First-principles data

formula	symmetry	theory	average volume per atom [Å³ per atom]
RuCoNiSi6	#44	DFT-LDA	13.2